Calculated properties

r²SCAN predicts that Mn₃Co₈Si₅ (space group Pm3̄m) has a maximum local moment m_max of 3.19 Bohr magnetons, a μ_0M_s of 1.15 T, a Fermi-level spin polarization magnitude of 100 % and a FM stabilisation energy against the most favourable competing order of 123 meV per magnetic atom.